DFT results

DFT-r2SCAN predicts that Ca₂Ag₃Sn₄ in Fmmm, orthorhombic has an ε′(633 nm) of -17 and an absorptive part ε2 of the complex permittivity for 633 nm light of 21.
r2SCAN+rVV10 gives YIn₂SnSe₄ in P2/m, monoclinic an ε′(633 nm) of 14 and an absorptive part ε2 of the complex permittivity for 633 nm light of 7.5.
DFT-r2SCAN gives W₃NiB₃ in Cmcm, orthorhombic an ε′(633 nm) of 4.1 and an absorptive part ε2 of the complex permittivity for 633 nm light of 26.
DFT-r2SCAN predicts that LaPdGe3 in P2/m has an ε′(633 nm) of 4.4 and an absorptive part ε2 of the complex permittivity for 633 nm light of 19.
DFT-r2SCAN predicts that NiIr5Ga6 in P2/m has an ε′(633 nm) of -0.14 and an absorptive part ε2 of the complex permittivity for 633 nm light of 14.
r2SCAN+U predicts that Sr₂FeRhO₆ in R-3, rhombohedral has an ε′(633 nm) of 3.7 and an absorptive part ε2 of the complex permittivity for 633 nm light of 4.1.
DFT-r2SCAN predicts that LaIr₂Zn₂B in P4/mmm, tetragonal has an ε′(633 nm) of 4.9 and an absorptive part ε2 of the complex permittivity for 633 nm light of 15.
DFT-r2SCAN gives Cu₄GaGe in Imma, orthorhombic an ε′(633 nm) of -12 and an absorptive part ε2 of the complex permittivity for 633 nm light of 16.